DFT results

Compound  Symmetry  Case  Method  Remark  Result
4H-silicon carbide  -  V_C-B_Si complex, 4H polytype, charge +1, C3v symmetry, local vibrational mode: the only one, mostly of atoms other than the defect's B, 2-fold degenerate, in a phonon gap  PBEsol at r²SCAN's lattice  its lab check passed, but had no case like this  ν_harm 684 cm⁻¹
β-silicon nitride  No. 176  Mg_Si-Hf_Si complex, charge -2, C1 but nearly Cs symmetry, local vibrational mode: the highest of 4, mostly of atoms other than the defect's Mg  HSE06 at r²SCAN's lattice  -  ν_harm 1225 cm⁻¹
monoclinic ordered Hf₀.₅Zr₀.₅O₂  No. 7  Hᵢ-V_Zr complex, polar orthorhombic phase, Hf and Zr in alternate (001) planes, charge -1, C1 symmetry, local vibrational mode: the highest of 3, mainly a stretch of O-H  PBEsol at r²SCAN's lattice  -  ν_harm 3311 cm⁻¹
alpha-alumina  No. 167  Hᵢ-N_O complex, charge 0, C1 symmetry, local vibrational mode: the 3rd highest of 3, a bend or wag of H across its bond to N  PBEsol at r²SCAN's lattice  -  ν_harm 951 cm⁻¹
wurtzite GaN  P63mc  Si on N's site, charge 0, Cs but nearly C3v symmetry, local vibrational mode: the 3rd highest of 3, in a phonon gap  RPBE at r²SCAN's lattice  its lab check passed, but had no case like this  ν_harm 405 cm⁻¹
α-cristobalite SiO2(101) with 4.9 single silanols per nm²  -  band of the bend of OH bonded to Si (mixed with the motion of the slab's own bonds; the lower in wavenumber of 2 such; one mode per cell) at the reacting site before the step O-SiH2I* + H2O → O-SiH2(OH)* + HI (earlier: SiH2I2 binds at O-H and loses I as HI), 1.6 nm² cell  PBEsol  such values missed their lab check in r2SCAN+rVV10; less sure, as it couples to atoms that were held  ν̃_harm 808 cm⁻¹
Ge(110) covered with hydrogen except at the reacting site  -  band of the Ge-H stretch of GeH bonded to three Ge (one mode per cell) at the reacting site before the step SiH2Cl2(g) → SiHCl2* + H* (at two bonded surface atoms (bare Ge and bare Ge)), computational cell 1.4 nm² in area  PBEsol  -  ν̃_harm 1958 cm⁻¹
otherwise H-covered Si(001)-2×1  -  band of the twist of BH2 bonded to Ge and Si (mixed with the wag of H bonded to B and Si; one mode per cell) at the reacting site after the step B2H6(g) → BH3* + BH3(g) (at the two atoms of one dimer (bare Si and bare Ge)), 2.4 nm² cell  r²SCAN+rVV10  the product may have lower forms  ν̃_harm 943 cm⁻¹; harmonic frequency with H replaced by D 679 cm⁻¹
hydroxylated monoclinic ZrO₂(1̄11) slab carrying 4.5 bridging OH groups per square nanometer  -  band of the O-H stretch of weakly hydrogen-bonded OH bonded to two Zr (one mode per cell) at the reacting site after the step O-H* + MoO2Cl2 → O-MoO2Cl* + HCl, computational cell 1.3 nm² in area  rev-vdW-DF2  such values missed their lab check in r2SCAN+rVV10; the product may have lower forms  ν̃_harm 3547 cm⁻¹
gaseous BFI2  -  name: fluorodiiodoborane  ωB97X-D3(BJ)  -  harmonic wave number ν̃ of vibration 1 of 6 in order of increasing energy 117 cm⁻¹; harmonic wave number ν̃ of vibration 2 of 6 in order of increasing energy 268 cm⁻¹; harmonic wave number ν̃ of vibration 3 of 6 in order of increasing energy 354 cm⁻¹; harmonic wave number ν̃ of vibration 4 of 6 in order of increasing energy 421 cm⁻¹; harmonic wave number ν̃ of vibration 5 of 6 in order of increasing energy 798 cm⁻¹; harmonic wave number ν̃ of vibration 6 of 6 in order of increasing energy 1314 cm⁻¹
gaseous SiFCl⁺  -  doublet, cation of: chlorofluorosilylene  ωB97X-D3(BJ)  -  harmonic wave number ν̃ of vibration 1 of 3 in order of increasing energy 240 cm⁻¹; harmonic wave number ν̃ of vibration 2 of 3 in order of increasing energy 635 cm⁻¹; harmonic wave number ν̃ of vibration 3 of 3 in order of increasing energy 1032 cm⁻¹
bixbyite In2O3  Ia-3  Ga on In's site next to interstitial H, charge +1, C1 symmetry, local vibrational mode: the 2nd highest of 4, a bend or wag of H across its bond to O  r2SCAN  -  ν_harm 1022 cm⁻¹; harmonic vibrational frequency of the deuterated defect (H → D) 747 cm⁻¹; ¹⁸O-labelled mode wavenumber in the harmonic approximation (label replacing one ¹⁶O at 0.98 Å from the H of the defect) 1020 cm⁻¹